Calculated properties

Crystal  Space group  Method  Result
FeAuI4  I-4  r²SCAN+U+rVV10  valence-band hole effective mass within the ab plane 1.5 m0; effective mass of holes in the c direction 2.3 m0
FrLiMnSe2  I-4m2, No. 119  r²SCAN+rVV10  largest spin magnetic moment in an atom-centered sphere 4.21 μ_B
BaAgAu2Si  P4/mmm  DFT-r2SCAN  reflectance at 450 nm 40 %; reflectance at 550 nm 42 %; reflectance at 633 nm 45 %; reflectance at 650 nm 46 %
Mg5In8Sn  I-4, No. 82  DFT-r2SCAN  imaginary part of the interband dielectric function at 3 eV 9.0; imaginary part of the interband dielectric function at 5 eV 1.6